Calculations on F interstitial in an amorphous HfO₂ stack sandwiched between TiN(001) electrodes, with 5.2 more O atoms per nm² (at a depth of 2.3 Å into the electrode from interface 1, 8.6×10¹³ cm⁻²) with LAK (remark: one site in one model; the defect moves or rebonds away from this site; only metastable here; includes a wider rearrangement of the stack; another form of the defect shifts it differently; only its sign was checked against measurements) yield an electron barrier shift (positive for an increase in effective work function) of -0.20 eV.
Calculations on Mg_Hf in TiN(111)/o-Hf₀.₅Zr₀.₅O₂/TiN(111) (O excess of 5.6 nm⁻²) (interface 1, 3.0 Å from the electrode's outer plane, site bound to 7 O, 6.3×10¹³ /cm²) with LAK (remark: one site in one model; the oxide holds a little charge at the Fermi level; only its sign was checked against measurements) yield an electron barrier shift (positive for an increase in effective work function) of 0.25 eV.